{"formula": "HfZrO4", "sg": "Pc", "case": "Al on Hf's site next to Sc on Hf's site, polar orthorhombic phase, Hf and Zr in alternate (001) planes, charge -1, spin 1/2, about C1 symmetry, nucleus: Sc with 7 O at 2.04 to 2.58 Å, part of the defect, 2.58 Å from the atom with the most spin", "xc": "r²SCAN on HSE06 geometries", "remark": "transition-metal guests' couplings missed their lab check; this charge is never the stable one", "Fermi contact hyperfine coupling of ⁴⁵Sc [MHz]": -5.70, "(A∥ − a_iso)/2 for the ⁴⁵Sc nucleus [MHz]": 1.08}
{"formula": "4H-silicon carbide", "case": "O-Sc pair (O(C)–Sc(Si)), 4H polytype, charge 0, spin 1/2, on the hexagonal site of C and the quasi-cubic site of Si, about C1 symmetry, nucleus: Sc with 1 O at 2.05 Å and 3 C at 2.11 to 2.15 Å, part of the defect, 3.05 Å from the atom with the most spin", "xc": "HSE", "remark": "transition-metal guests' couplings missed their lab check", "Fermi contact hyperfine coupling of ⁴⁵Sc [MHz]": 30.6, "(A∥ − a_iso)/2 for the ⁴⁵Sc nucleus [MHz]": 13.5}